Calculated properties

PET-OMat-S (machine-learned potential) gives Ir1 Si1 Zr1 [P$\bar{6}$2m] a formation energy from the elements of -1.08 eV/atom. HSE gives In3 S4 Sb1 Te2 [Cm] a formation energy from the elements of -0.42 eV/atom.